Simulation summary

Calculations on CuIn2Ge2N5 (R-3m) with r²SCAN yield a net spin moment of 0.00 μ_B/atom.
With r2SCAN+U, we obtain for CrVO3 (R3c) a calculated minimum vertical gap between the valence and conduction bands of 1.56 eV.
Calculations on NdFeTe3 (Cmcm) with r2SCAN+rVV10 (remark: 4f moments left out) yield a maximum local magnetic moment of 3.02 μB, a spontaneous magnetization of 0.00 T, an abs((N_↑ − N_↓)/(N_↑ + N_↓)) at EF of 0.00 % and an E(lowest non-FM order) − E(FM) of -55 meV per magnetic atom.
With revTPSS, we obtain for Na2SrTi3Se6 (C2/m) (remark: the magnetic order is undecided) a net spin moment of 0.08 μ_B/atom.
Calculations on Y2MnBBi (P2/c) with r2SCAN+rVV10 (remark: the magnetic order is undecided) yield a net spin moment of 0.24 μ_B/atom.
Calculations on Ba2Fe3IrAs4 (C222) with GGA-PBEsol yield a formation energy per atom of -0.62 eV per atom.
Calculations on Co3Pt (Pm-3m) (double counting: fixed, bands: r2scan, kelvin: 600) with r2SCAN+DMFT at 600 K with a fixed double counting, paramagnetic yield a paramagnetic DMFT band gap of 0.0 eV and a largest persistent on-site moment along one axis in the paramagnetic DMFT solution of 0.80 μB.
Calculations on Rb7Si2O7(NO3) (R3) with HSE yield a calculated minimum vertical gap between the valence and conduction bands of 1.58 eV and a bandgap calculated with spin–orbit coupling (SOC) of 1.58 eV.
Calculations on CoMnF6 (P2/c) with r2SCAN+U yield an average volume per atom of 12.2 Å³/atom.
With r²SCAN, we obtain for CuWO3 (P4mm) a formation energy per atom of -1.75 eV per atom.
With r2SCAN+U, we obtain for LiWO3 (Pnma) a crystallographic density Dx of 7.71 g/cm^3.
Calculations on BaPrZnSbO6 (R3) with r²SCAN yield a formation energy per atom of -2.48 eV per atom.
Calculations on NiBeB (Pnma) with r²SCAN yield a crystallographic density Dx of 5.63 g/cm^3, a decomposition energy ΔEd (compound minus competing phases) of 169 meV per atom, an E_coh per atom of 5.03 eV per atom and an electronic density of states at the Fermi level N(EF) of 0.40 per eV per atom.
Calculations on the (100) face of Cd3Cr9TeS15 (Pm) with r²SCAN (remark: may be polar) yield a specific surface energy of 0.84 J/m2.
With r²SCAN, we obtain for BaOs2O6 (P-31m) a bulk modulus K of 101 GPa.
Calculations on Ba2CuO2(BO3) (Pnma) (spin-unpolarized) with r²SCAN yield an average volume per atom of 16.0 Å³/atom.
Calculations on Ba3Fe2Sc2As2O5 (I4/mmm) (double counting: fixed, bands: pbesol, kelvin: 600) with PBEsol+DMFT at 600 K with a fixed double counting, paramagnetic yield a paramagnetic DMFT band gap of 0.0 eV, a largest persistent on-site moment along one axis in the paramagnetic DMFT solution of 1.97 μB and a largest unscreened (instantaneous) local moment along one axis within DMFT of 2.47 μB.
Calculations on zinc metasilicate (ZnSiO3) (Fmmm) with r²SCAN yield a formation energy per atom of -2.31 eV per atom. Experimentally, ZnSiO3 (phase not stated) has a formation enthalpy of -294.6 kcal/mol, or -2.555 eV/atom (298 K).
With r²SCAN, we obtain for the (001) face of NaCa3Mn8Si8 (P4/mmm) a specific surface energy of 1.24 J/m2.
Calculations on antiperovskite Mn3GaC (Pm-3m) with GGA-PBEsol yield a formation energy per atom of -0.13 eV per atom.
With G₀W₀@HSE06 with spin-orbit coupling, we obtain for Ca9Sn3O (P-3m1) (start: HSE06) a class margin from G₀W₀ quasiparticle energies of 0.65 eV and an E_inv (G0W0, negative for inverted bands) of 0.65 eV.
Calculations on IrO(OH) (Pmn21) with r2SCAN+rVV10 yield a formation energy per atom of -0.85 eV per atom.
With r²SCAN, we obtain for the (010) surface of CrRu6Ga4Al (Immm) a work function of 4.67 eV.
With r2SCAN+U, we obtain for Ni2O(AsO4) (C2/c) an altermagnetic (AM) stabilisation energy ΔE = min(E_non-AM) − min(EAM) of -18.8 meV per magnetic atom.